Computed values

DFT-r2SCAN gives GdY3V4O16 (C222) an effective density of states at the valence band edge at 300 K of 3.7e+20 cm⁻³, an energy separation to the next valence band of the same spin of 0.02 eV and an energy offset to the valence-band maximum of the other spin channel of 0.00 eV.
DFT-r2SCAN gives NdS₂ (P4/nmm) a Re(ε) at 633 nm of 0.75 and an imaginary relative permittivity (2nk) at 633 nm of 1.5.